Simulation summary

[r2SCAN] non-crystalline InGaZnO4 formed by cooling at 3 kelvin per picosecond, 13 O atoms (those within 4 Å of the defect) at an O vacancy (charge +2; the missing O was bonded to 2 In and 1 Zn; nearest metals In at 2.2 Å, Zn at 2.5 Å, Ga at 2.9 Å, In at 3.4 Å and Zn at 3.5 Å) (remark: not checked against measurements; a learned potential made the glass; without the cell's charged background, about 0.2 eV higher per unit of positive charge): average defect-induced change in the initial-state O 1s binding energy of the same atoms = 0.26 eV